DFT results

formula & symmetry & case & theory & result \\
\hline
W2C & P-31m & Ca migration by the vacancy mechanism, on W's site, paired with a vacancy of W & DFT (r2SCAN) & Bader charge of Ca (at the transition state) 1.22 e; magnetic moment of Ca (at the transition state) 0.01 μB; relaxation volume (at the transition state) 4.7 Å³; shortest Ca-C distance (at the transition state) 2.23 Å \\
molybdenum disilicide (MoSi$_2$) & I4/mmm & Ca at the Si position & DFT (r2SCAN) & Bader charge of Ca 1.10 e; magnetic moment of Ca 0 μB; relaxation volume 13.3 Å³; shortest Ca-Mo distance 2.69 Å; shortest Ca-Si distance 2.71 Å \\
hafnium nitride (HfN) & Fm$\bar{3}$m & vacancy-mediated migration of Ca, occupying the Hf lattice site, associated with a missing Hf atom & DFT (r2SCAN) & Bader charge of Ca (at the transition state) 1.34 e; magnetic moment of Ca (at the transition state) 0 μB; relaxation volume (at the transition state) 8.9 Å³; shortest Ca-N distance (at the transition state) 2.32 Å \\
trinickel silicide (Ni$_3$Si) & Pm$\bar{3}$m & vacancy-mediated migration of Ca, occupying the Ni lattice site, associated with a missing Ni atom & DFT (r2SCAN) & Bader charge of Ca (at the transition state) 1.11 e; magnetic moment of Ca (at the transition state) 0 μB; relaxation volume (at the transition state) 12.9 Å³; shortest Ca-Ni distance (at the transition state) 2.50 Å; shortest Ca-Si distance (at the transition state) 2.70 Å \\
CaF2 & Fm-3m & Y on Ca's site next to a vacancy of F, charge 0, atom: Ca with 7 F at 2.36 to 2.44 Å, 2.3 Å from the defect & DFT (r2SCAN) & Bader charge of Ca (ground state) 1.59 e \\